Crystal; Symmetry; Method; Result; measured
Cs2Na2PdSn4; C2/c; PBE; net spin moment 0.0 μB per atom; -
Rb2RaMgBr6; Fm-3m; DD-RSH-CAM with spin-orbit coupling; calculated Eg^dir − Eg (DD-RSH-CAM) 0.00 eV; -
cubic Fe2MoAl; #225; r2SCAN; ΔEf -0.1 eV atom⁻¹; -
orthorhombic RbMn2AsS; #65; HSE06; calculated minimum vertical gap between the valence and conduction bands 2.10 eV; -
tetragonal Cs2CuS2; #139; r2SCAN; ΔEf -0.9 eV atom⁻¹; -
cubic KAu2Tl; #225; PBE; atomic volume 28 Å³ per atom; -
rhombohedral caesium iodate; #160; r2SCAN; ΔEf -1.0 eV atom⁻¹; CsIO3 (phase not stated): formation enthalpy = -525.9 kJ/mol, or -1.09 eV/atom (298 K)
WC-type zirconium monosulfide; -; HSEsol; ΔEf -2.0 eV atom⁻¹; -